First-principles data

At the rev-vdW-DF2 level, As5Te7I (space group P1) shows a lattice constant a of 4.039 Å, a lattice constant b of 7.444 Å and a lattice constant c of 13.69 Å.
At the HSE level, a zirconium dopant on a magnesium site (Zr_Mg) in wurtzite magnesium selenide (1 in 36) shows a theoretical widest gap near the Fermi level of 2.843 eV, a theoretical gap between filled and empty levels of 0.749 eV, a net spin moment of the cell of 2 μB and a largest spin moment on one atom of 1.250 μB. Experimentally, undoped MgSe (zinc blende, F-43m) has a band gap of 4.05 eV (300 K).
According to vdW-DF2, the (110) surface of Fr2RbLuF6 (space group Fm-3m) (10.2 Å film) has a theoretical band gap of 4.09 eV.
At the HSE level, a magnesium dopant on an indium site (Mg_In) (next to 3 As, 2 In and 1 Sb) in In3AsSb2 (space group P1) (1 in 18) (remark: doubtful: it includes the strain energy of another functional's geometry) shows a substitution energy of -0.85 eV.
According to r²SCAN, silver lanthanum molybdate (LaAgMo2O8) (space group I-4) has a formation energy of -2.35 eV per atom.
At the r²SCAN level, Pt3Ag7 (space group Pmm2) shows a lattice constant a of 2.826 Å, a lattice constant b of 4.100 Å, a lattice constant c of 14.25 Å, a density of 13.48 g/cm³, a mean distance to the nearest neighbour of 2.797 Å and a shortest distance between two atoms of 2.761 Å.
At the r2SCAN+D3(BJ) level, F substituting for O (site 2 of 3) in Mg2CdSn3O6 (space group P1) (1 in 12) shows a lattice constant a of 5.365 Å, a lattice constant b of 5.441 Å, a lattice constant c of 7.761 Å, a mean distance from the doped site to its 4 nearest neighbours of 2.369 Å and a change in volume per atom of 0.794 %.
At the HSE level, CrRh2Te4(0 0 1) surface (space group C2/m) (5.9 Å film) (remark: doubtful: it includes the strain energy of another functional's geometry) shows a surface energy of 1.22 J/m².
At the GGA-PBEsol level, a neutral cesium vacancy (V_Cs) (next to 2 H) in Cs4TeHI (space group I4mm) (35-atom cell) (remark: doubtful) shows a net spin moment of the cell of 0.405 μB and a largest spin moment on one atom of 0.080 μB.
At the DFT-LDA level, Ti5Ru4Ga(1 1 0) surface (space group P4/mmm) (4.3 Å film) (remark: doubtful: it includes the strain energy of another functional's geometry) shows a surface energy of 2.58 J/m².
At the GGA-PBEsol level, TiCuAl (space group P-6m2) shows a volume of 14.4 Å³ per atom.
At the HSE level, Mg2ZrTiNi4Bi4 (space group I-4) shows a theoretical band gap of 0.40 eV.